According to HSE06 hybrid DFT, Rb2LiIrBr6 in P-3m1 (remark: doubtful) has a hole effective mass (harmonic mean over directions) of 2.138 m_0.

At the r2SCAN+D3(BJ) level, BiSb3Se2Te4 in Pm shows a theoretical density of 6.555 g/cm^3, a mean NN distance of 2.967 Å, an a-axis lattice constant of 7.319 Å, a b-axis length of 4.221 Å, a unit-cell edge length c of 10.48 Å and a lattice parameter β (conventional cell) of 103.4 degrees.

At the r2SCANh+SOC level, In2SnI4 in C2/m (at 2 GPa) shows a calculated lowest direct bandgap of 0.931 eV.

At the r2SCAN+rVV10 level, BaFe2PAs in I4mm (+1.5% uniaxial strain along [100]) shows a DOS within ~0.2 eV of EF of 0.544 states/eV per atom, a strain-induced change in total energy of 1.855 meV atom⁻¹ and an applied uniaxial stress (σ > 0 for tension) of 2.200 GPa.

According to r2SCAN meta-GGA, Y4ZnAl in P4/mmm has a volume per atom of 26.9 Å³ per atom.

According to HISS, MgNb2O6 in Amm2 has a bulk modulus B0 of 63 GPa.

According to r2SCAN meta-GGA, VNO5 in P4/nmm has an electron band mass of 2.97 m_0.

According to PET-OMat-S (machine-learned potential), SrAg2S2 in I41/amd (+1% uniaxial strain along [110]) (remark: without LO-TO splitting) has a top zone-centre optical mode of 330 1/cm.

According to LDA (VWN), AgCuSn in I4mm has a DOS within ~0.2 eV of EF of 0.281 states/eV per atom.

According to DFT (PBEsol), La3O2S in P-3m1 has a bulk modulus B0 of 117 GPa.

According to DD-r2SCANH, MgCd2SeTe2 in Cm (at 8 GPa) has a calculated band gap Eg of 2.71 eV.

At the DFT (PBEsol) level, Na2TlInF6 in R3 (+4.5% shear strain between [0001] and [11-20]) (remark: without LO-TO splitting) shows a top zone-centre optical mode of 457 1/cm.

According to BLYP, MgZrIrAl in F-43m has an enthalpy of formation of -0.71 eV/atom.

According to DFT (PBEsol), BaWF6 in R-3m (remark: doubtful: it relaxed to a cell whose proportions differ from the given one's by over 8%) has a lowest optical phonon frequency at Γ (imaginary shown as negative) of -29.66 1/cm.

At the GW (G₀W₀@PBEsol) level, Sc2O2S in P-3m1 (-1.5% uniaxial strain along [0001]) shows a calculated band gap Eg of 3.98 eV.

According to EV93, Ca2SiSe4 in Ama2 has a hole effective mass (harmonic mean over directions) of 1.136 m_0.